DFT results

Crystal, Symmetry, Method, Bulk modulus [GPa]
monoclinic ordered Zn0.2Cd0.8Se0.4S0.6, "C2, No. 5", Stillinger-Weber (force field), 62
trigonal Au2CuNi3Sn6, "P-3m1, No. 164", PET-OMat-S (machine-learned potential), 92
cubic AsRhZr, "F-43m, No. 216", GGA-PBEsol, 163
monoclinic Cu8PtTi2, "C2/m, No. 12", PET-OMat-S (machine-learned potential), 151
orthorhombic Mg2PdY, "Cmcm, No. 63", GGA-PBEsol, 65
Cd2OS, I-42d, r²SCAN, 81
monoclinic AsS2SeTl3, "Cm, No. 8", PET-OMAD-S (machine-learned potential), 25
orthorhombic Ag3Al10Cu2Pt, "Amm2, No. 38", MACE-MPA-0 (machine-learned potential), 97